Computed values

We ran AM05 on Sn3NbGa2N2 (P3m1) and found that its calculated band gap is 0.00 eV.
When SrPtGe3 (I4mm) is calculated with WC, the calculated band gap is 0.00 eV. Experimentally, SrPtGe3 (I4mm) has a band gap of 0 eV (BaNiSn3 type, a metal, no gap).
When strontium nitride hydride (Sr2NH) (P-3m1) is calculated with r²SCAN+D3(BJ), the V/N is 19.3 Å³ per atom.
When ordered Mg0.4Hg0.4Zn0.2S (R3m) (biaxial ε_∥ = -2.25%, (11-20) plane) is calculated with PBEsol, the lowest ω_opt(Γ) (< 0 if imaginary) is 18.87 cm^-1.